Simulation summary

r²SCAN ΔSCF run on TiN(001)/m-HfO2(010)/TiN(001) stack, Hf atom (bonded to 5 O at 1.99 to 2.21 Å and 1 N at 2.17 Å; bonded to the added O; 2.2 Å into the monoclinic HfO2(010) from the electrode's outer plane) at interstitial O (2.1 Å into the monoclinic HfO2(010) from the electrode's outer plane) in a stack (remark: atoms' shifts narrowly missed their lab check; one small model of the interface; the stack has a lower, rebuilt form; includes a wider rearrangement of the stack; atoms move off their sites; without the defect, a final state screened by an electron from the metal, up to 1 eV under the poorly screened one; a final state screened by an electron from the metal, up to 1 eV under the poorly screened one; the frozen core made Hf's shifts 21% too large in test molecules) finished: EB(Hf 4f, with defect) − EB(Hf 4f, same atom without defect) = -0.69 eV
PBEsol ΔSCF on r²SCAN+rVV10 geometries run on pristine (0001) facet of α-phase Al2O3, surface Al atom (bonded to 3 O, and to F of the adsorbate; 0.6 Å above the adsorbate-free surface's top heavy atom) beside intact adsorbed MoF6, θ = 0.73 nm⁻² (remark: its lab check passed, but had no case like this; partly dissociated, with a bond stretched by over 18%; its calibration, in a metal, may not carry over; at best metastable, as a reacted form is lower; a bond of the surface opens) finished: Al 2p3/2 BE (vs. E_vac of the adsorbate-free surface, one-point calibration to experiment) = 79.31 eV